Task: estimate the HISS result for near-interface O vacancy in GeO2/Ge(111) (2.3 Å into the amorphous GeO2 from interface 1, at a site bonded to 2 Ge) (remark: one site in one model; shallow levels aren't counted).
Answer: stable charge across the gap of Ge 0.00 e